First-principles data

With r2SCAN, we obtain for Ca2NiGe2 in C2/m an interband ε2 (0.5 eV) of 23, an interband ε2 (0.75 eV) of 16, an interband ε2 (1 eV) of 15, an interband ε2 (1.25 eV) of 15, an interband ε2 (1.5 eV) of 12 and an interband ε2 (2 eV) of 16.
Calculations on tetragonal Ti2ReB2 in #127 with r2SCAN yield a formation energy of -0.9 eV per atom.